Q: What does B2GP-PLYP-D3(BJ)//ωB97X-D3(BJ) give for cleavage of the SeBr–NH<sub>2</sub> bond in gas-phase SeBr(NH<sub>2</sub>) (remark: not checked against measurements)?
A: The energy required to break the bond at T = 0 K is 2.48 eV.

Task: estimate the HSE06-D3(BJ)//r²SCAN+rVV10 with a CCSD(T) cluster correction result for the reaction N-SiH2Cl* + NH2 → N-SiHCl* + NH3 (hydrogen abstraction by a radical; following N-H* + SiH2Cl2 → N-SiH2Cl* + HCl; the grafted Si is bonded to one NH of the surface) on β-Si3N4(0001) with 6.0 NH2 and 6.0 NH per nm² (1.50 nm² cell) (remark: not checked against measurements).
Answer: reaction energy with reactants and products at infinite separation -0.74 eV, relative energy of the adsorbed product state before desorption (separated reactants = 0) -0.95 eV and energy of desorption of the volatile reaction product 0.21 eV

Q: What does HISS give for O vacancy in the vicinity of the a-Al<sub>2</sub>O<sub>3</sub>/a-HfO<sub>2</sub> interface (interface 2, depth 3.1 Å into a-Al<sub>2</sub>O<sub>3</sub>, 3 aluminum neighbors) (remark: one site in one model; a metastable level in HSE06; the same calculation in HSE06 missed its lab check)?
A: The +1/0 trap level above the valence band edge of amorphous HfO<sub>2</sub> is 4.19 eV.

Task: estimate the DFT-r2SCAN result for an In atom (bonded to 5 O; 2.57 Å from the defect) at interstitial H (charge -1; as a hydroxyl; nearest metals Zn at 2.3 Å, Ga at 2.4 Å, In at 2.6 Å, In at 2.6 Å and In at 2.9 Å) in amorphous mixed oxide of indium, gallium and zinc in the atomic proportions 10:1:1 (remark: such values missed their lab check, which had only other elements; a learned potential made the glass; it may ionize in a larger cell; metals trap two of the electrons, and in HSE06 such forms are almost never as stable as charge +1; includes a lasting rearrangement of the glass).
Answer: quadrupole coupling constant C_Q of ¹¹⁵In 278 MHz and quadrupolar asymmetry 0.88

Q: What does rev-vdW-DF2 give for the reaction CCH<sub>2</sub>CHC* + O* → CCHCHC* + OH* on the Ir(111) surface?
A: The C-H bond length in the transition state (breaking bond) is 1.42 Å, the forming H-O bond distance at the TS is 1.26 Å, the magnitude of the TS imaginary frequency with the slab atoms held fixed is 1569 cm⁻¹, the net atomic Bader charges summed over the adsorbate in the transition state is -1.16 e and the ZPE(TS) − ZPE(reactant state) is -0.18 eV.

Q: What does rev-vdW-DF2//r²SCAN+rVV10 give for I-covered Al(111) at a coverage of 1.2 I atoms/nm², starting from the clean surface (lateral cell area of 0.83 nm²) (remark: r2SCAN+rVV10 missed its lab check on level shifts)?
A: The φ is 4.50 eV and the change in surface work function compared with the surface before modification is 0.26 eV.

Task: estimate the optB88-vdW//rev-vdW-DF2 result for AlH(EtCp) adsorbed on Al/Co-terminated CoAl(110) (remark: the same calculation in rev-vdW-DF2 missed its lab check; some starts fell apart, so it may be short-lived).
Answer: formation energy referenced to solid Al and gas-phase CH<sub>4</sub> and H<sub>2</sub> 4.64 eV

Task: estimate the rev-vdW-DF2//r²SCAN+rVV10 result for bis(ethylcyclopentadienyl)ruthenium adsorbed on Ru(0001) with O adatoms occupying 25% of the hcp hollow sites in a (2×2) array (lateral cell area: 1.01 nm²) (remark: not checked against measurements; crowded by its periodic images).
Answer: molecular E<sub>ads</sub>, negative for exothermic adsorption -1.20 eV

Q: What does r²SCAN+rVV10 give for ZrCp(NMe2)3 adsorbed on bare rutile TiO2(110) (coverage 0.87 per nm², intact) (remark: at best metastable, as a reacted form is lower in r2SCAN+rVV10)?
A: The minimum N-Ti distance between adsorbate N and surface Ti is 2.16 Å, the largest adsorption-induced change in Zr-N bond length is 0.302 Å, the largest adsorption-induced change in Zr-C bond length is -0.074 Å and the largest adsorption-induced change in C-N bond length is 0.034 Å.

Q: What does HSE06 on r²SCAN geometries give for an O atom (bonded to 1 In and 2 Zn at 1.92 to 2.11 Å) in amorphous In-Ga-Zn oxide (In:Ga:Zn = 1:1:2) (defect-free, quenched sample 4) (remark: such values missed their lab check; a learned potential made the glass)?
A: The ¹⁷O quadrupolar coupling constant C_Q is -1.62 MHz.

Q: What does DFT-r2SCAN give for an O atom (bonded to 1 In, 1 Ga and 1 Zn; 3.26 Å from the defect) at an O vacancy (charge +2; the missing O was bonded to 2 In and 2 Ga; nearest metals In at 2.3 Å, Ga at 2.5 Å, In at 2.6 Å, Ga at 3.0 Å and Ga at 3.3 Å) in InGaZnO<sub>4</sub> in a low-density amorphous state at 5.53 g/cm³ (remark: not checked against measurements; a learned potential made the glass; without the cell's charged background, about 0.2 eV higher per unit of positive charge; with the core hole its sign may differ)?
A: The initial-state O 1s binding energy relative to the average for oxygen in the defect-free film is 0.07 eV and the O 1s binding energy shift in the initial-state approximation, relative to the same atom without the defect is 0.11 eV.

Task: estimate the r²SCAN + spin-orbit coupling result for hexagonal LaNiIn [P-62m] (DFT-r2SCAN optimised crystal structure).
Answer: ⟨v<sub>F</sub>⟩ 3.40 ×10⁵ m/s

Q: What does RPBE//rev-vdW-DF2 give for an adlayer of CO on Mo/Si-terminated tetragonal MoSi2(110) (1.25 nm² cell) (remark: not checked against measurements; a forced packing, past saturation)?
A: The coverage-averaged adsorption energy at 12.0/nm², per adsorbate, negative when stable is -0.53 eV, the coverage-averaged adsorption energy at 13.6/nm², per adsorbate, negative when stable is -0.27 eV and the coverage-averaged adsorption energy at 16.8/nm², per adsorbate, negative when stable is 0.17 eV.

Q: What does DFT-r2SCAN give for Mg at the Σ13 (431)[-111] symmetric tilt grain boundary in bcc Mo (one solute atom per 1.01 nm²) (remark: this method missed its lab check)?
A: The energy change on moving the solute from a substitutional site in bulk Mo to the most stable segregation site is -0.44 eV.

Task: estimate the RPBE result for the coincidence interface of Al3Sc(111) with N-terminated TiN(111) (coincidence-site match of 1:4 surface cells, θ = 0°, TiN strain -3.4%, -3.4%) (remark: not checked against measurements; an idealized interface; the partner is strained, as a thick film wouldn't be).
Answer: W<sub>sep</sub> for cleavage within the Al<sub>3</sub>Sc, interfacial Al<sub>3</sub>Sc layer left on the interface 2.20 J/m^2

Task: estimate the ωB97M-V//ωB97X-D3(BJ) result for the vapor-phase conversion of Sn(CH<sub>3</sub>)<sub>4</sub> and AlH<sub>3</sub> into SnH(CH<sub>3</sub>)<sub>3</sub> and AlH<sub>2</sub>(CH<sub>3</sub>) by exchange of ligands (remark: not checked against measurements).
Answer: enthalpy change of the reaction at 298 K -20.0 kJ/mol, Gibbs free energy of reaction at 100 °C and 1 bar -31.8 kJ/mol, Gibbs free energy of reaction at 200 °C and 1 bar -34.9 kJ/mol, Gibbs free energy of reaction at 300 °C and 1 bar -38.1 kJ/mol and Gibbs free energy of reaction at 400 °C and 1 bar -41.2 kJ/mol